r²SCAN predicts that As at the Σ5 (210)[001] symmetric tilt grain boundary in bcc Mo (substituting on the most compressed Mo site, one solute atom per 0.89 nm²) (remark: this method missed its lab check) has a solute segregation energy, referenced to a substitutional site in bulk Mo (negative values favour segregation) of -0.62 eV.

HISS predicts that an Al vacancy near the interface of Al2O3 on Al0.25Ga0.75N(0001) (3.4 Å into the Al0.25Ga0.75N from interface 1, the Ga face, (0001), of Al0.25Ga0.75N against Al2O3, at a site bonded to 4 N) (remark: one site in one model; the defect moves or rebonds away from this site; the same calculation in HSE06 missed its lab check) has an effective correlation energy U_eff at charge state +3 of 0.31 eV.

RPBE on rescaled rev-vdW-DF2 geometries gives Ta in place of one Ti atom 0.6 Å below the Si/Ti-terminated C54-TiSi2(131) surface (axes a < b < c) (remark: the same calculation in rev-vdW-DF2 missed its lab check on pure metals) a Ta_Ti defect formation energy with chemical potentials from solid Ta and solid Ti of 0.29 eV and a ΔE_seg (this site minus the equivalent site at 4.6 Å depth) of 0.14 eV.

HSE06 on r²SCAN+rVV10 geometries gives the layered Ruddlesden-Popper perovskite Sr4Hf3O10 (pseudomorphic (001) layer, equibiaxial strain -2%, crystal symmetry P21/c) (remark: not checked against measurements; the Ruddlesden-Popper cell can't hold tilts that may lower it) a calculated electronic band gap of 5.91 eV.

HSE06 on r²SCAN geometries gives an In atom (bonded to 5 O; to 4 O without the defect; 3.59 Å from the defect) at an O vacancy holding two H (charge +2; as one H on metal and a hydroxyl; the missing O was bonded to 1 In and 2 Ga; nearest metals Ga at 1.8 Å, Ga at 2.0 Å, In at 2.6 Å, In at 3.3 Å and In at 3.3 Å) in In-Ga-O in the amorphous phase (In:Ga at. ratio 2:1) (remark: such values missed their lab check, which had only other elements; a learned potential made the glass; includes a lasting rearrangement of the glass; the sign means little, as η is near 1) a ¹¹⁵In NQCC (C_Q) of -260 MHz.

HSE06 on r²SCAN geometries gives the nearest metal to an H on metal at an O vacancy holding one H (charge -1; with two electrons trapped on metals) in amorphous In-Ga-Zn oxide (In:Ga:Zn = 5:1:3) (remark: such values missed their lab check; a learned potential made the glass; most sites may ionize in a larger cell; most sites are probably less stable than at charge +1) an average absolute value of e²qQ/h (C_Q) for ⁶⁷Zn at 10 such sites occupied by zinc of 15.2 MHz, a 10-site minimum of the magnitude of C_Q = eQV_zz/h for Zn-67 where the atom in question is Zn of 9.3 MHz, a 10-site maximum of the magnitude of C_Q = eQV_zz/h for Zn-67 where the atom in question is Zn of 21.2 MHz, a standard deviation (1σ) of the magnitude of the ⁶⁷Zn quadrupolar coupling constant C_Q over 10 Zn sites of 4.4 MHz, a site-averaged ⁶⁷Zn quadrupolar coupling magnitude abs(C_Q) over 7 sites bonded to 3 O and 1 H of 16.2 MHz and a site-averaged ⁶⁷Zn quadrupolar coupling magnitude abs(C_Q) over 3 sites bonded to 4 O and 1 H of 12.9 MHz.

r²SCAN predicts that a pair made of substitutional carbon on the oxygen site and an oxygen vacancy defect in alpha-quartz SiO2 (P3_221) (spin-polarized, total moment 2 μB at charge state 0 and 1 μB at charge state -1) (remark: the spin is unsure; a lower electronic state was found; such values missed their lab check) has an E_rel (q = 0, from the q = -1 geometry) of 1.13 eV, a S_HR in charge state 0, from the geometry of charge state -1 of 18, an effective vibrational quantum ħΩ at charge 0 along the generalized coordinate Q between charge states 0 and -1 of 52 meV, an E_rel (q = -1, from the q = 0 geometry) of 1.16 eV, a S_HR in charge state -1, from the geometry of charge state 0 of 18 and an effective vibrational quantum ħΩ at charge -1 along the generalized coordinate Q between charge states 0 and -1 of 56 meV.

r²SCAN gives Sn substituting for Ru at the Σ3 (111)[1-10] symmetric tilt grain boundary in CsCl-type RuAl (3.24 solute atoms per nm²) (remark: the solute's site lies off the boundary plane) a min. Sn-Ru interatomic distance, d_min of 2.53 Å, a min. Sn-Al interatomic distance, d_min of 2.74 Å, a Sn solute Bader net charge of -0.46 e and an expansion normal to the boundary relative to the clean boundary of 0.31 Å.

rev-vdW-DF2 gives the reaction Pt(MeCp)(CH3)3(g) + 41/2 O3(g) → Pt(s) + 9 CO2(g) + 11/2 H2(g) + 41/2 O2(g) + 5/2 H2O(g) (remark: this method missed its lab check, putting depositions too far uphill) a reaction energy (electronic) of -68.56 eV, a reaction Gibbs energy at 200 °C with all gaseous species at partial pressures of 1 bar of -79.34 eV, a reaction Gibbs energy at 300 °C with all gaseous species at partial pressures of 1 bar of -81.47 eV and a reaction Gibbs energy at 400 °C with all gaseous species at partial pressures of 1 bar of -83.56 eV.

r²SCAN ΔSCF on r²SCAN+rVV10 geometries predicts that a surface Ir atom (bonded to 9 Ir, and to N of the adsorbate; 1.1 Å below the adsorbate-free surface's top heavy atom) beside intact adsorbed HNEt2 on Ir(111)-(2×2) with 0.25 ML of O in fcc sites (θ = 0.98 nm⁻²) (remark: its lab check passed, but had no case like this) has an E_B(Ir 4f7/2) (E_F = 0, calibrated to one experimental line) of 60.43 eV, an Ir 4f7/2 binding energy shift relative to the substrate peak of -0.37 eV, an initial-state Ir 4f7/2 chemical shift referenced to the substrate signal of -0.48 eV and a final-state component of the Ir 4f7/2 CLS (referenced to the substrate line) of 0.11 eV.

r²SCAN+rVV10 gives one Ar atom in Y2Si2O7 glass (at one cell's bottleneck, in a ring of 3 Y, 3 Si and 6 O atoms, centred 1.81 Å from the nearest atom of the undisturbed glass, closest contact Ar to O 2.54 Å, at the transition state) (remark: a learned potential made the glass; bonds of the glass change) a net charge on the Ar atom by Bader partitioning of -0.04 e, a Δr_max of the host atoms of 0.82 Å and a strain energy of the glass network of 2.16 eV.

rev-vdW-DF2 gives solid Mn(hfac)2(C3H6O)2 (C3H6O has SMILES CC(C)=O) (molecular crystal, space group Cc, an ordered model of a disordered crystal) (remark: this method missed its lab check on differences between like compounds; melting and decomposition are ignored; this method overstates metal-organics' vapor pressures, on average over tenfold; a very soft mode may overstate the entropy and pressure; this functional's sublimation energies depend on the pseudopotentials) a log10 VP (Pa, 25 °C) of -4.0, a log10 VP (Pa, 75 °C) of -0.3, a log10 VP (Pa, 125 °C) of 2.5, a log10 VP (Pa, 175 °C) of 4.6 and a T_subl at p_sat = 1 Torr of 391 K.